DFT results

* rhombohedral AgK2Cs3Sb2 (R-3m): MVS (remark: doubtful) hole conductivity effective mass (directional harmonic mean) 1.372 m_0
* rhombohedral AgCs5As2 (R-3m): WC elastic modulus C13 6.37 GPa, elastic modulus C33 39.15 GPa, elastic modulus C44 3.43 GPa, VRH Poisson's ratio 0.335, polycrystalline longitudinal sound velocity 2.316 km s⁻¹, transverse sound velocity v_t of the polycrystalline aggregate 1.152 km s⁻¹
* rhombohedral Ga3AuZr2 (R-3m): PET-OMat-S (machine-learned potential) formation energy from the elements -0.53 eV/atom
* rhombohedral Zr6CSb (R-3): AM05 formation energy from the elements -0.44 eV/atom
* hexagonal Al5Mo (P6322): HSE06 formation energy from the elements -0.28 eV/atom
* tetragonal ZnNi3 (I4/mmm): r²SCAN DOS near E_F (about ±0.2 eV) 0.688 states/eV per atom, DOS spin polarization near E_F -51.78 %, maximum local spin moment 0.479 μ_B
* tetragonal In2Sc6ON (P4/mmm): SevenNet-0 (machine-learned potential) bulk modulus 91 GPa
* trigonal barium nitride (P-3m1): PBEsol volume per atom 28.7 Å³ per atom